Simulation summary

Calculations on the (Mg_Al + Vac_O) complex in corundum (Al2O3) (charge 0, spin 1/2, about C1 symmetry, nucleus: O with 4 Al at 1.88 to 1.96 Å, 4.2 Å from the atom with the most spin) with r2SCAN on HSE06 geometries (remark: in a test radical the isotropic part was over 25% off the all-electron value) yield an isotropic part of the ¹⁷O hyperfine tensor of -30.4 MHz and an anisotropic part b of the ¹⁷O hyperfine interaction (A∥ = a_iso + 2b) of -5.33 MHz. Calculations on P on Hf's site in monoclinic HfO2 (P21/c) (charge 0, spin 1/2, about C1 symmetry, nucleus: O with 3 Hf at 2.09 to 2.16 Å, 2.65 Å from the atom with the most spin) with r2SCAN on HSE06 geometries (remark: this charge is never the stable one; in a test radical the isotropic part was over 25% off the all-electron value) yield an isotropic part of the ¹⁷O hyperfine tensor of -18.2 MHz and an anisotropic part b of the ¹⁷O hyperfine interaction (A∥ = a_iso + 2b) of -6.61 MHz. Calculations on C on O's site next to P on Si's site in alpha-quartz SiO2 (P3221) (charge +1, spin 1, about C1 symmetry, nucleus: O with 1 P at 1.53 Å and 1 Si at 1.66 Å, 2.64 Å from the atom with the most spin) with HSE06 hybrid DFT yield an isotropic part of the ¹⁷O hyperfine tensor of -8.37 MHz, an anisotropic part b of the ¹⁷O hyperfine interaction (A∥ = a_iso + 2b) of -2.53 MHz, a ¹⁷O nuclear quadrupole coupling e²Qq/h of -7.07 MHz, a η of 0.19, an atomic spin population (Voronoi partitioning) of 0.036 electrons and a site-projected net spin of s character (PAW sphere) of 0.002 electrons. With PBEsol on HSE06 geometries, we obtain for Cu on In's site in bixbyite In2O3 (Ia-3) (charge -1, spin 1/2, on the In site with 6 O at a mean 2.19 Å, about C2 symmetry, nucleus: O with 1 Cu at 1.99 Å and 3 In at 2.18 to 2.21 Å, 1.99 Å from the atom with the most spin, mean of 2 alike) an isotropic part of the ¹⁷O hyperfine tensor of -41.2 MHz, an anisotropic part b of the ¹⁷O hyperfine interaction (A∥ = a_iso + 2b) of -17.2 MHz, a ¹⁷O nuclear quadrupole coupling e²Qq/h of 1.95 MHz and an atomic spin population (Voronoi partitioning) of 0.107 electrons. Calculations on the point defect P_O in β-Ga2O3 (No. 12) (charge +2, spin 1/2, on the O site with 3 Ga at a mean 1.91 Å, about C1 symmetry, nucleus: O with 3 Ga at 1.84 to 1.99 Å, 2.87 Å from the atom with the most spin) with r2SCAN on HSE06 geometries (remark: this charge is never the stable one; in a test radical the isotropic part was over 25% off the all-electron value) yield an isotropic part of the ¹⁷O hyperfine tensor of -34.3 MHz and an anisotropic part b of the ¹⁷O hyperfine interaction (A∥ = a_iso + 2b) of -9.74 MHz.